compound & space group & system & method & density of states within about 0.2 eV of the Fermi energy [states/eV per atom] & maximum atom-resolved spin moment [Bohr magnetons] \\
\hline
EuGa2Al2 & I4/mmm & (100) surface, 6.3 Å film & HSE06 hybrid DFT & 0.363 & 7.017 \\